According to RPBE, a (100)-oriented surface of Ca2Pt9Ge3 (C2/c, No. 15) (remark: on (100), next to Ca, Ge and Pt) has a final-state energy E_FS for O2 dissociation (adjacent fragments, RPBE) of -2.95 eV.
At the RPBE level, a (0001)-oriented surface of SrCuBi (P63/mmc, No. 194) (remark: on (0001), next to Bi, Cu and Sr) shows a final-state energy E_FS for O2 dissociation (adjacent fragments, RPBE) of -4.65 eV.